At the r²SCAN level, Ti10Ge3Sb3 [P-62m, #189] shows an average atomic basin volume of titanium from Bader analysis of 12.6 Å^3, an average atomic basin volume of germanium from Bader analysis of 23.7 Å^3 and an average atomic basin volume of antimony from Bader analysis of 27.2 Å^3.